DFT results

According to derived from the RPA on formation and cohesion (on r2SCAN's orbitals), LaY₂H₆ (P4/mmm, tetragonal) has an E_form(RPA) normalised by the number of H atoms of -1.08 eV.